Simulation summary

the reaction SiCl3F* → SiCl3* + F* on Si-terminated HfSi(210) (axes b < c < a) | rev-vdW-DF2 (remark: not checked against measurements) | reaction energy relative to isolated adsorbed species, without coadsorbate interactions: -1.81 eV
Pt(111)/w-Al0.67Sc0.33N(0001)/Pt(111) capacitor in short circuit, 8 cation planes thick, ordered alloy with zigzag chains of the rarer cation, fcc Pt strained to fit the film, abrupt single-domain model, polarized from bottom to top, with one N vacancy in the outermost layer at the bottom interface, one per 55 Å², neutral cell | LDA on r²SCAN+rVV10 geometries (remark: not checked against measurements) | uncorrected vacancy formation energy referenced to N2 at 0 K: 1.39 eV
gaseous GaH3(NH3), name: amminetrihydridogallium | binary-encounter-Bethe (BEB) theory on G0W0 levels//ωB97X-D3(BJ) (remark: not checked against measurements) | total electron-impact ionization cross section at 100 eV: 7.64 Å² | total electron-impact ionization cross section at 200 eV: 6.19 Å² | total electron-impact ionization cross section at 500 eV: 3.85 Å² | total electron-impact ionization cross section at 1000 eV: 2.44 Å²
gas-phase ion-pair formation e⁻ + Fe(iPr-amd)2 → Fe(iPr-amd)⁺ + iPr-amd⁻ + e⁻, iPr-amd: N,N'-diisopropylacetamidinato | PBE0-D3(BJ)//ωB97X-D3(BJ) (remark: not checked against measurements) | thermodynamic threshold energy at 0 K: 8.10 eV
single Co adatom on Ru(0001) with Bi in a quarter of its top layer | DFT (PBEsol) (remark: the adatom is metastable, as it's lower once it enters or rearranges the surface; the clean slab's structure differs between functionals; the added element's arrangement is assumed) | minimum adatom–Ru distance in the ground-state adsorption geometry: 2.33 angstrom | zad − z_top(clean) at the lowest-energy site: 0.68 angstrom | net Bader charge at the lowest-energy adsorption site: 0.02 e | adatom local spin magnetic moment, magnitude, by Hirshfeld analysis at the energetically most favourable site: 1.57 Bohr magnetons
MoSi2 (I4/mmm), cleavage along a (001) plane doped with Hf at Mo sites, C11b-type structure, Hf coverage 2.44 nm⁻² (1 per 4 in-plane primitive cells), neutral supercell, cut across a 1.33 Å interplanar gap, both faces Si-terminated, Hf on the post-cleavage relaxed surface | DFT (r2SCAN) | WF (of the face with Hf): 4.3 eV
reactant complex of the gas-phase protolysis Pt(CH3)Cp(OH)2 + H2O → PtCp(OH)3 + CH4, spin singlet | ωB97X-D3(BJ) | d(H–C) for the bond formed by the reaction: 4.09 angstrom | Mayer bond order for the hydrogen–carbon bond established in the course of the reaction: 0.00
α-cristobalite SiO2(101) with 4.9 single silanols per nm², band of the antisymmetric C-H stretch of CH3 bonded to Si (6 modes per cell) at the reacting site before the step O-SiMe3* + WF6 → O-WF5* + SiMe3F (earlier: SiMe3(NMe2) binds at O-H and loses NMe2 as HNMe2), 1.6 nm² cell | rev-vdW-DF2 (remark: such values missed their lab check in r2SCAN+rVV10) | harmonic band position averaged over modes with intensities as weights: 3010 1/cm
Si(OEt)4 adsorbed on GaN(0001), with NH2 on three in four of the top Ga atoms and NH3 on the rest, intact molecule, surface coverage 0.95 nm^-2 | r²SCAN+rVV10 (remark: the slab has an unscreened polarization field) | net atoms-in-molecules (Bader) charge on the adsorbate: -0.03 e | change in vacuum level on adsorption: -0.64 eV
Hf2Si2O5N2 with an amorphous structure, reaction Si-O + HCl → Si-Cl + H-O of one molecule with one Si-O bond, scission of a representative 1.7 Å Si–O bond, attacked Si attached to 3 O and 1 N, leaving-group O to 2 Si and 1 Hf at 121° and 127° relative to the scissile bond | r²SCAN+rVV10 (remark: a learned potential made the glass) | calculated HOMO–LUMO gap at Γ of the initial molecule-free cell: 3.23 eV
gaseous Se2Cl2, from the P21/c polymorph, 4 formula units per primitive cell | rev-vdW-DF2 (remark: the crystal's bond lengths may be wrong, to judge by measurements) | dipole moment magnitude: 1.84 D | lowest harmonic vibrational frequency: 72 1/cm | ⟨Se–Cl⟩: 2.237 angstrom | mean Se-Se bond length: 2.238 Å
antipolar Pbca phase of ZrO2 with Ga substituted on 6.25% of the cation sites and 1.56% of the O sites vacant for charge compensation, Zr30Ga2O63 SQS supercell, one configuration, matched to the polar phase's (111) plane at -1% biaxial strain, own lowest-energy orientation | DFT (r2SCAN) (remark: not checked against measurements; the polar phase is strongly distorted) | energy above the polar Pca2_1 film: 7.7 meV per formula unit